Computed values

compound & symmetry & functional & elastic modulus c11 [GPa] & elastic modulus c12 [GPa] & elastic modulus c13 [GPa] & elastic modulus c33 [GPa] & elastic modulus c44 [GPa] & elastic modulus c66 [GPa] \\
\hline
La2Ir3GaAl4 & P-4m2, tetragonal & r²SCAN & 147 & 99.3 & 112 & 159 & 40.8 & 11.3 \\